Calculated properties

Calculations on Fe2Pb3Rh8SnZn2 (space group I4/mmm) (under uniaxial strain of +1.6% in the [001] direction) with DFT (r2SCAN) yield a net magnetization of 0.51 Bohr magnetons per atom. With DFT (PBEsol), we obtain for Fe2MoPt3 (space group P4/mmm) ((001)-plane biaxial strain: -1.6%) an average volume per atom of 13.7 A^3/atom.